First-principles data

## amorphous 5:1:6 indium-gallium-zinc oxide, In atom (bonded to 5 O; 3.15 Å from the defect) at interstitial H (charge +1; as a hydroxyl; nearest metals In at 2.6 Å, In at 2.7 Å, In at 2.7 Å, Zn at 2.9 Å and Ga at 2.9 Å)
r²SCAN results
remark: such values missed their lab check, which had only other elements; a learned potential made the glass; includes a lasting rearrangement of the glass
QCC C_Q for In-115: 111 MHz
EFG asymmetry parameter η: 0.73

## amorphous oxide of In and Zn in the atomic ratio 1:5, O atom (bonded to 4 Zn; 2.72 Å from the defect) at an O vacancy (charge +2; the missing O was bonded to 4 Zn; nearest metals Zn at 1.7 Å, Zn at 2.4 Å, Zn at 2.7 Å, Zn at 2.9 Å and In at 3.1 Å)
r²SCAN results
remark: not checked against measurements; a learned potential made the glass; includes a lasting rearrangement of the glass; without the cell's charged background, about 0.2 eV higher per unit of positive charge; with the core hole its sign may differ
O 1s XPS binding energy shift (initial-state approximation) referenced to the mean of all O sites in the defect-free film: -0.34 eV
O 1s binding energy shift in the initial-state approximation, relative to the same atom without the defect: 0.03 eV

## bare Mo(110), N atom (bonded to H and 2 C, and to Mo of the surface) of intact adsorbed HNEt2, coverage 0.89 per nm²
RPBE ΔSCF on r2SCAN+rVV10 geometries results
remark: its lab check passed, but had no case like this
binding energy of the N 1s photoemission line (zero at the Fermi level, calibrated using one measured line): 399.85 eV

## bare Ta(110), ordered monolayer of the phosphonic acid C12H11O3P (R-PO(OH)2 → RPO3H* + ½ H2, R = biphenyl-4-yl)
rev-vdW-DF2 results
remark: not checked against measurements; a small difference, which magnifies errors; at one density or more, a proton has passed between the heads, so the equation gives their average form
incremental reaction energy per added molecule (4.35 → 5.21 nm⁻², negative if exothermic): -0.8 eV

## low quartz (silica), magnesium–carbon defect pair (Mg_{Si}–C_{Si}), charge-state-specific ground-state geometry
HSE results
remark: depends on the cell's size; not checked against measurements
change in defect formation energy at -1.5% volumetric strain under hydrostatic deformation, charge state 0: -7 meV
change in defect formation energy at +1.5% volumetric strain under hydrostatic deformation, charge state 0: 7 meV
E_form(ε_biax = -2%) − E_form(ε_biax = 0), (001) plane, q = 0: 171 meV
E_form(ε_biax = +2%) − E_form(ε_biax = 0), (001) plane, q = 0: -255 meV
formation enthalpy change of the defect in charge state 0 with uniaxial loading along [100] to -1% strain, preferred orientation: 33 meV
formation enthalpy change of the defect in charge state 0 with uniaxial loading along [100] to +1% strain, preferred orientation: -66 meV

## amorphous In-Ga-Zn oxide (In:Ga:Zn = 3:2:1), Ga atom (bonded to 4 O; 3.93 Å from the defect) at interstitial H (charge -1; as a hydroxyl; nearest metals Ga at 2.3 Å, Zn at 2.6 Å, In at 2.7 Å, Ga at 2.7 Å and Ga at 3.0 Å)
HSE06 on r2SCAN geometries results
remark: such values missed their lab check; a learned potential made the glass; it may ionize in a larger cell; metals trap two of the electrons, and in HSE06 such forms are almost never as stable as charge +1
⁷¹Ga QCC (C_Q): -17.5 MHz

## gaseous CrCp(OH), name: (cyclopentadienyl)(hydroxo)chromium
ωB97M-V//ωB97X-D3(BJ) results
energy change on structural relaxation of the cation after vertical ionization: -0.58 eV

## 4H-silicon carbide, carbon–carbon defect pair (Cᵢ–Cᵢ), spin-polarized, total moment 1 μB at charge state +1 and 0 μB at charge state 0
r²SCAN results
remark: from an extrapolated curve; such barriers missed their lab check, and real ones can be far lower
classical barrier for hole capture at charge state 0 (configuration-coordinate diagram): 0.01 eV

## vapor-phase oxidative addition (OA) step RhCl(CO) + PH₃ → RhH(PH₂)Cl(CO)
ωB97X-D3(BJ) results
S(TS) − S(separated reactants) at 298 K and 1 bar on the singlet spin surface: -147.9 J/(mol K)
ZPE correction to the singlet barrier height measured from the isolated reactants: 6.3 kJ/mol

## nitrogen on the oxygen site near the SiO₂/Si₃N₄ interface, distance to interface 2 = 1.4 Å, in a-SiO₂, Si coordination number 2
HISS results
remark: one site in one model; shallow levels aren't counted
equilibrium charge state for E_F = E_VBM of a-Si₃N₄: 1 e
stable charge state with the Fermi level at the conduction band minimum of a-Si₃N₄: -1 e

## pristine Rh(111), ordered monolayer of the alkyne C12H5F17 (R-C≡CH → RCC* + ½ H2, R = 1H,1H,2H,2H-perfluorodecyl), 2.68 molecules per square nanometre, with 1 in the computational cell
rev-vdW-DF2 results
remark: this kind of calculation missed its lab check; such changes were mostly too negative
work function shift relative to the uncoated surface: -0.16 eV

## alpha-alumina [No. 167], platinum at the aluminum position, spin-polarized, total moment 1 μB at charge state -2 and 0 μB at charge state -3
DD-r2SCAN results
remark: one charge is never the lowest (negative U); such values missed their lab check
vertical emission energy for radiative electron capture at charge state -2: 1.05 eV
vertical optical ionization energy, electron to the conduction band, initial charge state -3: 4.50 eV
vertical PL energy, valence band hole captured by the defect at q = -3: 5.65 eV
vertical photoionization energy for hole emission from charge state -2: 9.10 eV

## Y/Cu(111) (single adatom)
r2SCAN+rVV10 results
nearest-neighbour distance to Cu at the saddle point for the most facile hop: 2.56 angstrom
height above the topmost atom of the clean surface at the saddle point of the lowest-barrier hop: 2.06 angstrom
Bader charge at the saddle point for the most favorable hop: 1.42 e
Hirshfeld spin moment (absolute value) of the diffusing adatom at the top of the lowest hopping barrier: 0.00 Bohr magnetons

## amorphous In-Ga oxide (In:Ga = 3:1), Ga atom (bonded to 5 O at 1.86 to 2.00 Å), defect-free, quenched sample 6
HSE06 on r2SCAN geometries results
remark: such values missed their lab check; a learned potential made the glass; the sign means little, as η is near 1
⁷¹Ga QCC (C_Q): 21.9 MHz

## amorphous 1:1:2 indium-gallium-zinc oxide, Zn atom (with a share of the trapped electrons; neighbours O at 1.97, 2.03 and 2.08 Å; nearest metal Zn at 2.42 Å; 1.64 Å from the defect) at an O vacancy with one H 2.4 Å away (charge -1; as H on metal; the missing O was bonded to 1 In, 1 Ga and 2 Zn; the metals nearest to the vacant site are Zn at 1.5 Å, Zn at 1.6 Å, In at 2.0 Å, Ga at 3.0 Å and Ga at 3.6 Å)
r²SCAN results
remark: not checked against measurements; a learned potential made the glass; it may ionize in a larger cell; metals trap two of the electrons, and in HSE06 such forms are almost never as stable as charge +1; includes a lasting rearrangement of the glass; without the cell's charged background, about 0.2 eV higher per unit of positive charge; with the core hole its sign may differ
Zn 1s XPS binding energy shift (initial-state approximation) referenced to the mean of all Zn sites in the defect-free film: 0.38 eV
Zn 1s binding energy shift in the initial-state approximation, relative to the same atom without the defect: 0.43 eV

## tetragonal SrTiO3 [I4/mcm], Ag on Ti's site, charge -2, spin 1/2, about Ci symmetry, nucleus: O with 1 Ti at 1.84 Å, 1 Ag at 2.07 Å and 4 Sr at 2.61 to 2.94 Å, 2.07 Å from the atom with the most spin, mean of 2 alike
HSE results
remark: some of the distortion may be the host's own
N_p↑ − N_p↓ in the atom's PAW sphere: 0.099 electrons

## encounter complex in the gas-phase protolytic reaction of Zr(CH₃O)Cl₃ with CH₃OH yielding Zr(CH₃O)₂Cl₂ and HCl, 2S+1 = 1
ωB97X-D3(BJ) results
S_rel (298 K, 1 bar, separated reactants as zero): -150.3 J/(mol K)
Hirshfeld group charge Q of the atoms originating from the first reactant: -0.22 e

## gaseous PtCp2, name: bis(cyclopentadienyl)platinum
ωB97M-V without VV10//ωB97X-D3(BJ) results
remark: not checked against measurements
mean static electronic polarizability volume α′: 22.4 Å³

## added Ir atom in a-Hf₂Si₂O₅N₂, total cell charge 0, mean over cells of the lowest-energy site
r²SCAN results
remark: not checked against measurements; a learned potential made the glass
dissolution energy relative to bulk Ir: 2.76 eV
E_sol (ref. free Ir atom): -4.34 eV

## amorphous oxide of In and Ga in the atomic ratio 1:5, O atom (bonded to 3 Ga; 3.23 Å from the defect) at interstitial H (charge -1; as a hydroxyl; nearest metals Ga at 2.6 Å, Ga at 2.6 Å, Ga at 2.7 Å, Ga at 2.8 Å and Ga at 3.0 Å)
HSE06 on r2SCAN geometries results
remark: such values missed their lab check; a learned potential made the glass; metals trap two of the electrons, and in HSE06 such forms are almost never as stable as charge +1; includes a lasting rearrangement of the glass; the sign means little, as η is near 1
nuclear quadrupole coupling constant C_Q of ¹⁷O: -3.96 MHz

## Ru(cyclo[CH2CHCHCHCHCH]) adsorbed on Ru(0001) precovered with 3.9 CO per nm², 1.02 nm² cell
rev-vdW-DF2 results
remark: this method missed its lab check on clean surfaces
formation energy relative to Ru(s), CH₄(g) and H₂(g): 5.75 eV

## monoclinic hafnium oxide [No. 14], indium–carbon defect pair (In_{Hf}–C_{O}), net charge 0, electron spin 1/2, host O site with 3 bonds to Hf averaging 2.08 Å, symmetry close to C1
DD-PBE0 on HSE06 geometries results
sum of C atomic spin populations: 0.75 electrons
sum of Hf atomic spin populations: 0.06 electrons
sum of In atomic spin populations: 0.00 electrons
sum of O atomic spin populations: 0.19 electrons

## Cu2O [Pn-3m], interstitial Pd, in the lowest form on its migration path
r²SCAN results
remark: a rival form or path lies close; not checked against measurements
P_min (q = 0), lowest principal value of the elastic dipole tensor P_ij (P > 0 for expansion): 3.4 eV
intermediate principal elastic dipole component, charge 0 (sign convention: positive = expansive): 4.4 eV
highest principal component of the elastic dipole tensor, P_max (charge state 0, positive for expansion of the host): 9.1 eV

## reactant-side complex (gas-phase oxidative addition, IrH(CO)₃ + CH₃CH₂I → IrH(C₂H₅)I(CO)₃), 2S+1 = 1
r2SCAN-D4//ωB97X-D3(BJ) results
remark: not checked against measurements
enthalpy relative to the separated reactants at 298 K: -42.4 kJ/mol